First-principles data

Q: What does r2SCAN give for Al6 As1 P1 S4 (C2/m)?
A: The D(E) averaged from about 0.4 eV below to about 0.4 eV above E_F is 0.263 states/eV per atom.

Task: estimate the HSE06 result for Mg1 Pb1 S2 (P6₃mc).
Answer: theoretical direct gap E_g,dir 2.993 eV

Task: estimate the HSE06 result for Lu2 P2 Pd1 Pt1 (Cm).
Answer: D(E) averaged from about 0.4 eV below to about 0.4 eV above E_F 0.284 states/eV per atom and E_mix (ref. LuPtP and LuPdP, both P6̄m2) 0.463 meV/atom

Task: estimate the MS2 result for Au1 Ge1 Sr1 Zn2 (I4mm) (using the CaAuZn₂Ge cell parameters).
Answer: D(E) averaged from about 0.2 eV below to about 0.2 eV above E_F 0.301 states/eV per atom